Computed values

Crystal  System  Functional  Remark  Ground-state Bader charge of Cl [e]  Atoms-in-molecules (AIM) charge on Cl with the core vacancy present and its charge counted [e]  ΔN_Bader of the adsorbate (core-hole state minus ground state, overestimates charge transfer)
(101) surface of α-cristobalite SiO₂ with a single-silanol density of 4.9 nm⁻²  Cl atom (in Cl2HOSi; bonded to Si; one of 2 alike) of the adsorbed product of the step O-SiCl3* + H2O → O-SiCl2(OH)* + HCl (earlier: SiCl4 binds at O-H and loses Cl as HCl), θ = 0.61 nm⁻²  r²SCAN on r²SCAN+rVV10 geometries  the product may have lower forms  -0.75  0.05  0.10